DFT results

formula	symmetry	case	method	remark	result
Cl⁺ elimination from GeH3Cl⁺ in vacuum to yield GeH3	-	-	ωB97M-V//ωB97X-D3(BJ)	not checked against measurements	D(0 K) 6.12 eV
reaction MoCp(NH)* → Mo(Cp)* + NH* on Mo/N-terminated β-Mo2N(001)	-	-	rev-vdW-DF2	this method puts whole depositions too far uphill	ΔrE for separately adsorbed species 0.54 eV
BuSH adsorbed on Mo(110), with half a layer of O in threefold hollows (2×1)	-	coverage 0.89 per nm², intact	vdW-DF2	not checked against measurements; at best metastable, as a reacted form is lower in r2SCAN+rVV10	adsorption energy, defined as E(adsorbate/surface) − E(surface) − E(free adsorbate) -0.96 eV
gaseous BCl2(NEt2)⁺	-	doublet, cation of: dichloro(diethylamino)borane	ωB97X-D3(BJ)	-	zero point energy (ZPE) 4.007 eV
bare Si(100), with buckled dimers (p(2×2))	-	C atom (in CH3Cl2Si; bonded to 3 H and Si) of reacted SiMeCl3 (split into CH3Cl2Si (on Si) and Cl (on Si)), coverage 0.85 per nm²	r²SCAN+rVV10	other products may be lower	carbon–hydrogen bond length 1.09 Å; carbon–silicon bond length 1.85 Å; z coordinate relative to the highest non-hydrogen atom of the slab without adsorbate 3.1 Å
beta-Si3N4	P63/m	Ti on Si's site next to interstitial H, charge -1, Cs symmetry	RPBE at r²SCAN's lattice	-	H–Ti bond length at the defect 1.743 Å
a-HfO2-coated a-SiO2	-	model's 13 O atoms bonded to one Hf and one Si in the amorphous SiO2 in a stack	PBEsol on HSE06 geometries	atoms' shifts narrowly missed their lab check; one small model of the interface; includes this model's interface dipole	mean initial-state ΔBE(O 1s) relative to the a-HfO2 interior average -0.45 eV; min. initial-state O 1s CLS (vs. a-HfO2 interior average) -0.72 eV; maximum initial-state O 1s core-level shift relative to the mean line inside the amorphous HfO2 0.03 eV
H-terminated Si0.5Ge0.5(100)-(2×1) with one H per dimer atom	-	etch step (*Ge)2(*GeH)Si(OH) + H2O(g) → (*Ge)(*GeH)Si(OH)2 + *GeH (H2O breaking the Si-Ge back bond), at the Si that starts bonded to O at 1.66, Ge at 2.39, Ge at 2.39 and Ge at 2.46 Å, whose 2.39 Å bond breaks, 1.22 nm² cell	rev-vdW-DF2//r²SCAN+rVV10	r2SCAN+rVV10 missed its lab check on barriers; one random arrangement of the alloy	activation barrier relative to the adsorbed reactants 1.37 eV; transition state energy ETS referenced to the free reactants 0.88 eV; reverse barrier height 1.17 eV
alpha-Al2O3	#167	substitutional silicon on the aluminum site complexed with interstitial hydrogen (Si_Al–H_i), charge -1, spin 1/2, about C3 symmetry	PBEsol on HSE06 geometries	-	net unpaired spin on all aluminum atoms combined 0.04 electrons; net unpaired spin on all hydrogen atoms combined 0.01 electrons; net unpaired spin on all oxygen atoms combined 0.44 electrons; net unpaired spin on all silicon atoms combined 0.52 electrons
AlB2	#191	-	RPBE//rev-vdW-DF2	not checked against measurements	harmonic formation enthalpy at 298 K -0.043 eV per atom
rock salt Al0.83Sc0.17N with In on 4.17% of the cation sites	-	stress-free, one quasi-random Al38Sc8In2N48 cell	DFT (PBEsol)	the same calculation in r2SCAN+rVV10 missed its lab check	ΔE vs. wurtzite (B4) 167.8 meV per formula unit
the gas-phase ion-pair formation e⁻ + WHCl5 → WCl5⁺ + H⁻ + e⁻	-	-	B2GP-PLYP-D3(BJ)//ωB97X-D3(BJ)	not checked against measurements	Eth (thermochemical, 0 K) 9.22 eV
OH-terminated a-SiO2, 4.1 OH/nm²	-	etch step (*O)3Si(OH) + HF(g) + MeOH(g) → (*O)3SiF + CH3OH(g) + H2O(g) (HF replacing OH, with MeOH as the proton's relay), at a site where one Si atom starts bonded to O at 1.59, O at 1.61, O at 1.64, O at 1.65 Å, 1.45 nm² cell	transition-state theory on r²SCAN+rVV10	this method missed its lab check on barriers; one patch of a glass that a learned potential made; one site of one small amorphous model; the products lie above the transition state; the surface is metastable, as it has a lower form	log10(k/s⁻¹) from the adsorbed state at 25 °C -3.1; log10(k/s⁻¹) from the adsorbed state at 250 °C 3.3; log10(k/s⁻¹) from the adsorbed state at 600 °C 6.7
In interstitial in a-Al2O3	-	charge 0, mean over cells' lowest sites	HSE06 on r²SCAN geometries	not checked against measurements; a learned potential made the glass	E_sol (ref. free In atom) 0.79 eV
an isolated pair of neutral Ti and Os atoms	-	lowest electronic state found, classical scattering by the repulsive part of the potential, by centre-of-mass energy	scalar-relativistic r²SCAN	not checked against measurements	diffusion cross section at 100 eV 3.88 Å²; diffusion cross section at 300 eV 2.60 Å²; diffusion cross section at 1000 eV 1.51 Å²; diffusion cross section at 3000 eV 0.815 Å²
bare W(110)	-	reaction MoO2Cl2 → MoCl* + O* + O* + Cl* (in which further bonds part too), 1.13 nm² cell	r²SCAN+rVV10	not checked against measurements; other bonds change too	annealed-surface reaction energy, separated reactants to adsorbed products -6.31 eV